Computed values

## hexagonal GaN, complex formed by a phosphorus-on-nitrogen substitution and a calcium-on-gallium substitution, spin magnetic moments of 0 and 1 μB in charge states +3 and +2, respectively, metastable in charge state +2
HSE06 results
remark: it has rearranged away from the named sites; one charge is never the lowest (negative U); the same atoms are lower as another defect; a lower electronic state was found; such values missed their lab check
Franck–Condon shift d<sub>FC</sub> in charge state +3, from the geometry of charge state +2: 1.66 eV
Franck–Condon shift d<sub>FC</sub> in charge state +2, from the geometry of charge state +3: 2.05 eV

## gas-phase reaction Cu(P(CH3)3)Cp → CuCp + P(CH3)3
PBE0-D3(BJ) results
remark: not checked against measurements
ΔS<sub>rxn</sub> (298 K, 1 bar): 144 J/(mol K)

## non-crystalline Ga-Zn oxide of metal composition Ga:Zn = 5:1, O atom (bonded to 3 Ga; 3.16 Å from the defect) at an O vacancy (charge +2; the missing O was bonded to 2 Ga and 1 Zn; nearest metals Ga at 1.6 Å, Ga at 2.4 Å, Zn at 2.8 Å, Ga at 3.4 Å and Ga at 3.6 Å)
r2SCAN results
remark: not checked against measurements; a learned potential made the glass; without the cell's charged background, about 0.2 eV higher per unit of positive charge; with the core hole its sign may differ
initial-state O 1s binding energy relative to the average for oxygen in the defect-free film: -0.05 eV
initial-state oxygen 1s core-electron binding energy minus that of the same atom without the defect: 0.13 eV

## bilayer of GaSe-type In2SSe (S-In-In-Se from the bottom) in AbbA CbbC stacking, anion positions in capital letters, lowest atomic plane first
LDA results
remark: not checked against measurements
relative energy with respect to AbbA BaaB stacking: -4.44 meV per unit cell
d<sub>int</sub> (distance between the layers' facing atomic planes): 2.765 Å
electrostatic potential jump from the vacuum below to the vacuum above: 336.7 mV
interlayer shear phonon frequency with the layers treated as rigid: 16.8 1/cm
rigid-layer breathing mode frequency: 24.6 1/cm

## reaction Si<sub>2</sub>H<sub>6</sub>* → 2 SiH<sub>3</sub>* on Co/Si-terminated CoSi(100) precovered with 3.4 CH<sub>2</sub>CHCH<sub>2</sub> per nm², slab area 1.17 × 10⁻¹⁴ cm² per cell
r2SCAN+rVV10//rev-vdW-DF2 results
remark: not checked against measurements; the layer rearranges into a higher form than its reference, and a lower one may exist; an adsorbed state may be short-lived; it may split as it lands; the slab's lower magnetic state isn't used
energy of reaction with all species adsorbed separately: -0.19 eV

## amorphous oxide with a metal composition of In:Ga:Zn = 4:1:1, Ga atom (bonded to 4 O at 1.82 to 1.96 Å), defect-free quenched configuration #7
LAK on r2SCAN geometries results
remark: such values missed their lab check; a learned potential made the glass; the sign means little, as η is near 1
NQCC C_Q for Ga-71: -19.8 MHz

## bixbyite Y<sub>2</sub>O<sub>3</sub>, migration of the indium interstitial, path: the lowest for long-range travel, charge +1
HSE06 results
remark: not checked against measurements
lowest eigenvalue of the saddle-point elastic dipole tensor relative to the orientation-averaged ground state (positive for lattice expansion): 0.2 eV
middle eigenvalue of ΔP = P<sub>saddle</sub> − ⟨P<sub>ground</sub> state⟩, with ⟨ ⟩ the average over orientations (positive for lattice expansion): 4.9 eV
maximum eigenvalue of the elastic dipole difference P<sub>saddle</sub> − ⟨P<sub>gs</sub>⟩, with ⟨ ⟩ the average over orientations (positive = expansive): 8.0 eV

## AlMe2(OiPr) adsorbed on amorphous HfO2 with 6.7 F per nm², undissociated, 0.84 molecules/nm²
r2SCAN+rVV10 results
remark: one small patch, and a learned potential made the glass; the surface is metastable, as it has a lower form
shortest bond from adsorbate O to surface Hf: 2.13 Å
shortest bond from adsorbate Al to surface O: 1.87 Å
maximum adsorption-induced Al–O bond length change: 0.139 Å
maximum adsorption-induced C–O bond length change: 0.031 Å
maximum adsorption-induced Al–C bond length change: 0.029 Å

## α-cristobalite SiO2(101) with 4.9 single silanols per nm², C atom (in C3H8O3V; bonded to H, O and 2 C) of the adsorbed product of the step O-VO(OiPr)2* + H2O → O-VO(OH)(OiPr)* + iPrOH (earlier: VO(OiPr)3 binds at O-H and loses OiPr as iPrOH), coverage 0.61 per nm²
r2SCAN ΔSCF on r2SCAN+rVV10 geometries results
remark: not checked against measurements; the product may have lower forms
core-level C 1s binding-energy shift (relative to C bonded to H, O and 2 C in gaseous VO(OiPr)3): 0.23 eV
initial-state part of the C 1s shift (relative to C bonded to H, O and 2 C in gaseous VO(OiPr)3): 0.71 eV
final-state (screening) part of the C 1s shift (relative to C bonded to H, O and 2 C in gaseous VO(OiPr)3): -0.48 eV

## single interstitial W atom in a-Ta<sub>3</sub>N<sub>5</sub>, total cell charge +4, mean over cells of the lowest-energy site
r2SCAN results
remark: a learned potential made the glass; charge or spin leaves the guest in some cells; an electronic state is unsure
q<sub>Bader</sub>(W): 2.40 e
total spin magnetic moment: 0.0 μB

## non-crystalline In-Ga oxide of metal composition In:Ga = 1:1, In atom (bonded to 6 O; 3.03 Å from the defect) at an O vacancy holding two H (charge +2; as one H on metal and a hydroxyl; the missing O was bonded to 2 In and 1 Ga; nearest metals Ga at 1.8 Å, In at 2.3 Å, In at 2.9 Å, In at 3.7 Å and Ga at 3.7 Å)
r2SCAN results
remark: such values missed their lab check, which had only other elements; a learned potential made the glass
¹¹⁵In NQCC (C_Q): 166 MHz
quadrupolar asymmetry parameter η<sub>Q</sub>: 0.44

## otherwise H-covered diamond(001)-2×1, reaction F* + H* → HF(g) (recombinative desorption) at the two atoms of one dimer (C-F and C-H), 1.01 nm² cell
HSE06-D3(BJ)//r2SCAN+rVV10 results
remark: r2SCAN+rVV10 missed its lab check on barriers
barrier height: 3.58 eV
reverse barrier from the adsorbed products: 0.85 eV

## amorphous oxide with a metal composition of In:Ga:Zn = 1:3:6, Zn atom (neighbours O at 1.84, 1.85 and 1.96 Å; nearest metal Zn at 2.96 Å; 2.01 Å from the defect) at an O vacancy (charge +2; the missing O was bonded to 1 Ga and 3 Zn; nearest metals Zn at 2.0 Å, Zn at 2.0 Å, Ga at 2.2 Å, Zn at 2.8 Å and Ga at 3.0 Å)
LAK ΔSCF on r2SCAN geometries results
remark: not checked against measurements; a learned potential made the glass; includes a lasting rearrangement of the glass; without the cell's charged background, about 0.2 eV higher per unit of positive charge
ΔBE(Zn 2p) relative to the Zn mean in the defect-free film: 1.07 eV

## HfC in Fm-3m, Au on Hf's site, rich limits set by the pure elements or spontaneous vacancies, ignoring other compounds
r2SCAN results
remark: not checked against measurements
solution energy of Au under Hf-rich conditions, relative to bulk Au: 6.57 eV
solution energy of Au under C-rich conditions, relative to bulk Au: 5.13 eV

## one rhodium atom incorporated on the molybdenum sublattice of Mo<sub>3</sub>Si at 2.4 Å below the silicon-terminated (110) face
r2SCAN+rVV10 on rescaled rev-vdW-DF2 geometries results
remark: the same calculation in rev-vdW-DF2 missed its lab check on pure metals
substitution energy E<sub>sub</sub> (Rh on the Mo site, elemental solid reference states): 0.33 eV
impurity segregation energy, E(this site) − E(same site type 4.1 Å deep): -0.30 eV

## Hf in P6<sub>3</sub>/mmc, Mn impurity
RPBE on r2SCAN geometries results
remark: the same calculation in r2SCAN missed its lab check on differences between solutes
Q<sub>vac</sub> (equilibrium, from the most stable site): 3.11 eV

## Ru(0001) at a terrace loading of 4.0 I/nm², etch step *RuI + *I → RuI2(g) (the Ru is an adatom, and takes I from the terrace), periodic surface cell, 1.01 nm² in area
RPBE//r2SCAN+rVV10 results
remark: not checked against measurements; its electronic state is in doubt
ΔE<sub>rxn</sub> before desorption of the products: 0.17 eV
ΔE<sub>rxn</sub> with the product adsorbed in its lowest-energy form found: -0.04 eV

## step CH<sub>3</sub>OH* + O* → CH<sub>3</sub>O* + OH* on Mo(110) with a preadsorbed O coverage of 6.2 nm⁻², slab area 1.12 × 10⁻¹⁴ cm² per cell
rev-vdW-DF2 results
O-H bond length in the transition state (breaking bond): 1.18 Å
hydrogen-oxygen distance in the activated complex (bond being formed): 1.22 Å
rigid-slab imaginary frequency at the first-order saddle point, given as a positive number: 725 1/cm
net charge on the adsorbate at the saddle point (Bader partitioning): -1.06 e
ZPE correction to E<sub>a</sub>,fwd: -0.14 eV

## rutile SnO2 in P42/mnm, Au on Sn's site, net spin 1 μB at charge 0 and 2 μB at charge -1
HISS results
remark: the spin is unsure; such values missed their lab check
Franck–Condon shift d<sub>FC</sub> in charge state 0, from the geometry of charge state -1: 1.15 eV
HR factor, q = 0, starting at the q = -1 geometry: 21
effective phonon energy at charge 0, 0/-1 configuration coordinate: 51 meV
Franck–Condon shift d<sub>FC</sub> in charge state -1, from the geometry of charge state 0: 1.28 eV
HR factor, q = -1, starting at the q = 0 geometry: 24
effective phonon energy at charge -1, 0/-1 configuration coordinate: 48 meV

## beta-Ga<sub>2</sub>O<sub>3</sub>, complex formed by a germanium-on-gallium substitution and a carbon-on-oxygen substitution, charge 0, spin 1/2, on the Ga site with 4 O at a mean 1.84 Å and the O site with 3 Ga at a mean 1.87 Å, about C1 symmetry, nucleus: Ga with 3 O at 1.85 to 1.90 Å and 1 C at 1.89 Å, 1.89 Å from the atom with the most spin
PBEsol on HSE06 geometries results
remark: the isotropic part lacks core polarization
isotropic hf interaction constant a of ⁶⁹Ga: -154 MHz
⁶⁹Ga anisotropic hyperfine parameter b (A∥ = a + 2b): 5.30 MHz

## free-standing (100) slab of polar orthorhombic (Pca21) ZrO<sub>2</sub> with 6 cation layers, c is the polar axis, 3 O exchanged for 2 N, 1× per 26 Å² on each surface
r2SCAN+rVV10 results
remark: not checked against measurements
magnitude of the vacuum potential step across the slab: 0.00 eV

## S segregated at the Σ5 (310)[001] symmetric tilt grain boundary in bcc W, Γ = 1/0.79 atoms/nm²
r2SCAN results
remark: not checked against measurements
FS segregation energy with the solute in its most stable site on either fracture surface, substitutional site in bulk W as zero (negative = bound): -6.22 eV

## gas-phase dissociation BMe3(thf) → BMe3 + THF, thf: tetrahydrofuran
PBE0-D3(BJ)//ωB97X-D3(BJ) results
remark: not checked against measurements
D_0: 0.25 eV

## Si dangling bond (backed by three O) with added O near the interface of SiO2 on Si0.75Ge0.25(001) strained to Si, 3.6 angstroms inside the SiO<sub>2</sub> (amorphous) from interface 2
r2SCAN results
remark: one site in one model; the site was built around H, so may be tight; a lower structure may be missing; the passivant also bonds to other atoms; not checked against measurements
binding energy with respect to free atomic oxygen (positive if favorable) for a Fermi level at the Si<sub>0.75</sub>Ge<sub>0.25</sub> valence band edge: 5.97 eV
E<sub>b</sub> vs. free O atom (E<sub>F</sub> = E<sub>v</sub> + E<sub>g</sub>/2 in Si<sub>0.75</sub>Ge<sub>0.25</sub>, > 0 if bound): 6.26 eV
energy released on binding a free O atom with the Fermi level at the bottom of the Si<sub>0.75</sub>Ge<sub>0.25</sub> conduction band: 6.54 eV

## Si(110) surface with all other sites capped by H, band of the Si-H stretch of SiH bonded to three Si (mixed with the antisymmetric Ge-H stretch of GeH3 bonded to Ge; 2 modes per cell) at the reacting site after the step Ge2H6(g) → GeH3* + GeH3* (at two bonded surface atoms (bare Ge and bare Ge)), computational cell 1.3 nm² in area
PBEsol results
remark: the product may have lower forms
intensity-weighted centroid of the harmonic frequencies: 2095 1/cm

## single Pd atom adsorbed on monolayer MoSe<sub>2</sub>, adsorption only, no surface reaction
HSE06+D3(BJ)//r2SCAN+rVV10 results
remark: the same calculation in r2SCAN+rVV10 missed its lab check
energy gain on adsorption of an isolated atom, E(slab) + E(free atom) − E(adatom/slab): 2.21 eV

## (001) SnF<sub>4</sub>, reaction Sn(OH)* + 3 F* → Sn vacancy + SnF3(OH)(g) at a top Sn atom (originally bonded to 6 F), periodic surface cell, 1.65 nm² in area
r2SCAN+rVV10 results
remark: not checked against measurements
desorption energy of the volatile etch product: 4.77 eV

## B4 ZnO, potassium-on-zinc substitution, charge 0, spin 1/2, about Cs symmetry, nucleus: Zn with 4 O at 1.94 to 2.07 Å, 2.07 Å from the atom with the most spin
PBEsol on HSE06 geometries results
remark: another electronic state than HSE06's
⁶⁷Zn quadrupolar coupling constant C<sub>Q</sub>: 17.8 MHz
Voronoi atomic spin population ρ: 0.012 electrons

## non-crystalline Ga-Zn oxide of metal composition Ga:Zn = 1:2, O atom (of a hydroxyl; neighbours Ga at 1.94 Å (which has 4 O), Zn at 2.04 Å (4 O), Zn at 2.10 Å (4 O); H at 0.983 Å; 0.98 Å from the defect) at interstitial H (charge -1; as a hydroxyl; nearest metals Ga at 2.3 Å, Zn at 2.4 Å, Zn at 2.6 Å, Zn at 2.7 Å and Zn at 3.0 Å)
r2SCAN results
remark: not checked against measurements; a learned potential made the glass; metals trap two of the electrons, and in HSE06 such forms are almost never as stable as charge +1; includes a lasting rearrangement of the glass; without the cell's charged background, about 0.2 eV higher per unit of positive charge; with the core hole its sign may differ
initial-state O 1s binding energy relative to the average for oxygen in the defect-free film: 1.74 eV
initial-state oxygen 1s core-electron binding energy minus that of the same atom without the defect: 1.30 eV

## wurtzite AlN in P63mc, O on N's site next to Ti on Al's site, charge -1, C1 symmetry, atom: the defect's O, with 3 Al and 1 Ti as neighbours
HSE06 at r2SCAN's lattice results
Einstein frequency along the stiffest axis (all other atoms fixed): 597 1/cm

## the reaction RuH* → Ru* + H* on Al/Ru-terminated RuAl(110)
RPBE//rev-vdW-DF2 results
remark: this method puts whole depositions too far uphill
energy of reaction with all species adsorbed separately: -0.31 eV

## germanium dangling bond with two Si back-bonds and one Ge back-bond near the SiO<sub>2</sub>/Si<sub>0.25</sub>Ge<sub>0.75</sub>(001) interface, Si<sub>0.25</sub>Ge<sub>0.75</sub> relaxed, 0.9 Å into the Si0.25Ge0.75 from interface 1, total charge 0, reaction: Ge-H + H′2 → Ge-H′ + HH′
HSE06 + transition-state theory with a kT/h prefactor results
remark: one path at one site in one model; the products have a lower arrangement; this method missed its lab check
log10(k<sub>reverse</sub> [s⁻¹]) at 125 °C, incl. ZPE: -15.1
log10(k<sub>reverse</sub> [s⁻¹]) at 400 °C, incl. ZPE: -3.4